Computed values

KLi in Pm-3m, no. 221; WC (remark: doubtful: it includes the strain energy of another functional's geometry); ΔH_mix from the Im-3m end members K and Li 161.4 meV/atom